Relaxed structures from a DFT study of a free-standing (-111) film of 6 cation layers cut from monoclinic (P21/c) HfO2; bare, doped with 1 Be for Hf and 1 O vacancy per 44 Å² cell

They can include metastable forms, forms that only their symmetry keeps from distorting, and reference structures, such as a clean host or a free molecule. Many lattices were held, and may come from another functional. Learned potentials proposed many of the starting structures, and made any amorphous part.

A film (1 Be, 23 Hf and 47 O atoms), relaxed in r2SCAN+rVV10:
71
Lattice="6.6928 0 0 3.2212 6.5086 0 0 0 31.8" pbc="T T F"
O 8.458 4.324 6.99
O 5.499 3.477 7.43
O 0.273 0.137 7.548
O 3.357 2.315 7.919
Hf 3.518 4.422 7.883
Hf 5.343 1.535 8.15
O 7.195 6.458 8.148
Hf 2.053 0.824 8.442
Hf 7.103 4.405 8.42
O 7.293 2.269 8.933
O 5.112 5.353 9.142
O 2.329 4.524 9.482
O 5.099 1.82 10.11
O 2.337 1.101 10.492
O 6.845 4.193 10.721
Hf 7.05 2.028 11.032
O 3.393 6.496 11.176
Hf 5.334 5.564 11.273
Hf 8.788 4.935 11.463
O 4.031 4.027 11.589
Hf 3.83 2.011 11.733
O 7.293 6.346 12.036
O 1.868 2.909 12.239
O 5.75 2.153 12.599
O 5.127 5.975 13.286
O 9.027 5.193 13.656
O 3.602 1.786 13.863
Hf 7.051 6.104 14.177
Hf 2.105 3.192 14.415
O 6.863 4.082 14.354
Hf 5.569 2.502 14.61
O 7.492 1.63 14.669
Hf 3.829 6.129 14.872
O 4.084 3.932 15.19
O 5.324 0.516 15.411
O 5.76 6.286 15.747
O 1.93 3.483 16.414
O 5.809 2.736 16.791
O 3.598 5.904 17.011
Hf 3.856 3.701 17.302
Hf 5.572 0.785 17.684
O 3.67 1.703 17.665
Hf 2.35 0.111 17.755
O 7.493 5.744 17.795
Hf 7.31 3.71 17.952
O 0.855 1.521 18.336
O 5.382 4.593 18.455
O 2.519 4.088 18.811
O 5.476 1.004 19.833
O 2.417 0.159 19.891
O 7.093 3.377 20.051
Hf 0.764 1.21 20.473
O 4.306 3.283 20.525
Hf 5.665 4.745 20.673
Be 4.48 1.776 20.832
Hf 2.376 4.144 20.802
O 3.768 5.709 21.241
O 2.176 2.289 21.433
O 7.476 5.317 21.626
O 4.334 1.562 22.391
O 7.165 1.207 22.687
O 5.457 4.241 22.872
O 2.609 4.21 23.049
Hf 3.89 5.784 23.328
Hf 2.463 2.121 23.49
Hf 7.333 5.12 23.597
Hf 5.572 2.126 23.825
O 2.491 0.025 24.015
O 8.854 6.458 24.314
O 7.367 3.193 24.361
O 3.923 2.482 24.81
